First-principles data

Calculations on Zn2PN3 (#36) with r²SCAN+rVV10 yield a formation energy per atom of -0.60 eV/atom.

With DFT (r2SCAN), we obtain for Y3ThN4 (Cmmm) a formation energy per atom of -1.90 eV/atom.

With DFT (r2SCAN), we obtain for TiIrGe (#62) a formation energy per atom of -0.78 eV/atom.

With DFT (r2SCAN), we obtain for NiCuAl (#156) a formation energy per atom of -0.39 eV/atom.